Calculated properties

r²SCAN+U predicts that Gd2CuMnO6 (space group P21/c) has a bulk modulus K of 164 GPa.
r²SCAN+rVV10 gives TlAl3As4 (space group Pmn21) a bulk modulus K of 70 GPa.